DFT results

Q: What does derived from the RPA on formation and cohesion (on r2SCAN's orbitals) give for PbZnF6 (R-3, No. 148)?
A: The E_form(RPA) normalised by the number of F atoms is -2.87 eV.

Task: estimate the derived from the RPA on formation and cohesion (on r2SCAN's orbitals) result for tin(IV) fluoride (I4/mmm, No. 139).
Answer: E_form(RPA) normalised by the number of F atoms -3.17 eV

Task: estimate the derived from the RPA on formation and cohesion (on r2SCAN's orbitals) result for Tl2SnF6 (P-3m1, No. 164).
Answer: E_form(RPA) normalised by the number of F atoms -3.59 eV

Task: estimate the derived from the RPA on formation and cohesion (on r2SCAN's orbitals) result for BaCoF6 (R-3m, No. 166).
Answer: E_form(RPA) normalised by the number of F atoms -3.55 eV

Q: What does derived from the RPA on formation and cohesion (on r2SCAN's orbitals) give for NaIrF6 (R-3, No. 148)?
A: The E_form(RPA) normalised by the number of F atoms is -2.46 eV.

Task: estimate the derived from the RPA on formation and cohesion (on r2SCAN's orbitals) result for ZnIrF6 (R-3, No. 148).
Answer: E_form(RPA) normalised by the number of F atoms -2.44 eV

Q: What does derived from the RPA on formation and cohesion (on r2SCAN's orbitals) give for PbCuF6 (P-1, No. 2)?
A: The E_form(RPA) normalised by the number of F atoms is -2.44 eV.